* ZrTa3Al2 (Fmm2): PET-OMAD-S (machine-learned potential) volume per atom 17.6 Å3/atom
* Au2ScLuBa2Te6 (C2/m): GGA-PBEsol volume per atom 29.5 Å3/atom